Calculated properties

HSE06-D3(BJ)//r2SCAN+rVV10 predicts that the etch step (*O)3SiBr + HF(g) + H2O(g) → (*O)3SiF + HBr(g) + H2O(g) (HF replacing Br, with H2O as the proton's relay) on low-cristobalite SiO₂(101) carrying 4.9 single silanol (≡Si–OH) sites per nm² (supercell cross-section 1.63 nm²) (remark: r2SCAN+rVV10 missed its lab check on barriers; a higher saddle may lie on the way; a lower path may exist; the saddle covers only part of the step) has a ΔE‡ relative to the adsorbed reactants of 1.46 eV, a barrier height relative to the separated reactants of 0.14 eV and a reverse barrier from an intermediate of 1.48 eV.

rev-vdW-DF2//r2SCAN+rVV10 predicts that the reaction SiHCl3(g) → SiHCl2* + Cl* (dissociative adsorption) at two neighbouring atoms of a step's edge (bare Si and bare Si) on otherwise H-covered Si(001)-2×1 with unrebonded SB steps (4.73 nm² cell) (remark: r2SCAN+rVV10 missed its lab check on barriers; a higher saddle may lie on the way; a spin crossing wasn't calculated) has a forward reaction barrier from the adsorbed state of 0.36 eV, a transition state energy with respect to the isolated reactants of -0.03 eV, a ΔE‡_rev of 2.36 eV and an overall reaction barrier, maximum energy rise from any state to a subsequent state of 0.36 eV.